crystal  space group  case  functional  remark  result
zinc blende gallium arsenide  -  Mo at an interstitial site, lowest-energy state along the hop path  r2SCAN  this method missed its lab check  Ω_rel at q = 0 7.9 Å^3
cubic aluminum arsenide  -  substitutional Cr on the Al site, lowest-energy structure taken separately for each charge  DD-r2SCAN  not checked against measurements  Ω_rel at q = 0 1.4 Å^3; minimum dE_f/dε over defect orientations for biaxial tensile strain in the (001) plane, charge state 0 -42 meV/%; maximum dE_f/dε over defect orientations for biaxial tensile strain in the (001) plane, charge state 0 10 meV/%; rate of change of the formation energy with uniaxial-stress tensile strain along [110], q = 0, lowest value over orientations -53 meV/%; strain derivative of the defect formation energy for uniaxial stress along [110] (tensile strain positive), charge state 0, maximum over defect orientations 12 meV/%
α-aluminum oxide  R-3c, rhombohedral  substitutional Hf on the Al site neighboring substitutional C on the O site, lowest-energy structure taken separately for each charge  DD-r2SCAN  not checked against measurements  relaxation volume of the defect with charge +1, electron chemical potential at the VBM 14.8 Å^3; relaxation volume in charge state +1 with the Fermi level at the conduction band minimum 22.9 Å^3; strain derivative of the defect formation energy, dE_f/dε, for biaxial tension in the (001) plane, q = +1, E_F at the VBM -400 meV/%; rate of change of the formation energy with uniaxial-stress tensile strain along [100], q = +1, Fermi energy at the valence band edge, lowest value over orientations -157 meV/%; max. dE_f/dε over orientations (uniaxial stress ∥ [100], tensile ε > 0, q = +1, E_F = E_VBM) -126 meV/%
cubic gallium phosphide  -  Sn at an interstitial site, lowest-energy state along the hop path  PBEsol  a rival form or path lies close; not checked against measurements  relaxation volume of the defect with charge +2, electron chemical potential at the VBM 30.5 Å^3; relaxation volume in charge state +2 with the Fermi level at the conduction band minimum 23.7 Å^3
hafnium silicate  I41/amd, tetragonal  substitutional P on the Si site neighboring substitutional Al on the Si site, lowest-energy structure taken separately for each charge  HSE06  not checked against measurements  relaxation volume of the defect with charge +1, electron chemical potential at the VBM 3.5 Å^3; relaxation volume in charge state +1 with the Fermi level at the conduction band minimum 7.5 Å^3
calcium fluoride  Fm-3m, cubic  Ca monovacancy neighboring substitutional Be on the Ca site, lowest-energy state along the hop path  PBEsol  not checked against measurements  relaxation volume of the defect with charge -2, electron chemical potential at the VBM 15.8 Å^3; relaxation volume in charge state -2 with the Fermi level at the conduction band minimum -5.9 Å^3
wurtzite gallium nitride  P63mc, hexagonal  Ga self-interstitial neighboring substitutional B on the Ga site, lowest-energy structure taken separately for each charge  r2SCAN  not checked against measurements  Ω_rel at q = 0 15.8 Å^3; strain derivative of the formation energy in charge state 0 under tensile biaxial strain in the (001) plane -285 meV/%; rate of change of the formation energy with uniaxial-stress tensile strain along [100], q = 0, lowest value over orientations -115 meV/%; strain derivative of the defect formation energy for uniaxial stress along [100] (tensile strain positive), charge state 0, maximum over defect orientations -59 meV/%
zinc blende ZnTe  -  Te monovacancy, lowest-energy structure taken separately for each charge  DD-r2SCAN  not checked against measurements  relaxation volume of the defect with charge +2, electron chemical potential at the VBM 30.3 Å^3; relaxation volume in charge state +2 with the Fermi level at the conduction band minimum 64.1 Å^3; strain derivative of the defect formation energy, dE_f/dε, for biaxial tension in the (001) plane, q = +2, E_F at the VBM -88 meV/%; strain derivative of the defect formation energy under uniaxial tension along [110], charge state +2, Fermi level at the VBM -43 meV/%
intermetallic IrAl  Pm-3m, cubic  vacancy-mediated Al self-diffusion, self-diffusion  r2SCAN  -  relaxation volume Ω_rel of the lowest-energy state -7.3 Å^3; saddle-point relaxation volume 0.3 Å^3
monoclinic ZrO2  P21/c  Nb on Zr's site next to Si on Zr's site, in its lowest form at each charge  r2SCAN  not checked against measurements  Ω_rel at q = 0 0.4 Å^3
4H-silicon carbide  P63mc, hexagonal  F at an interstitial site neighboring a Si monovacancy, lowest-energy structure taken separately for each charge  DD-r2SCAN  the spin is unsure; not checked against measurements  relaxation volume of the defect with charge -1, electron chemical potential at the VBM 7.1 Å^3; relaxation volume in charge state -1 with the Fermi level at the conduction band minimum 6.6 Å^3; strain derivative of the defect formation energy, dE_f/dε, for biaxial tension in the (001) plane, q = -1, E_F at the VBM -181 meV/%; rate of change of the formation energy with uniaxial-stress tensile strain along [100], q = -1, Fermi energy at the valence band edge, lowest value over orientations -88 meV/%; max. dE_f/dε over orientations (uniaxial stress ∥ [100], tensile ε > 0, q = -1, E_F = E_VBM) -40 meV/%
rhodium silicide  Pnma, orthorhombic  V_Rh–S complex, 4 Si and 1 Rh around the sulfur atom  r2SCAN  rough, from a coarse k-mesh  relaxation volume ΔV_rel 7.0 Å^3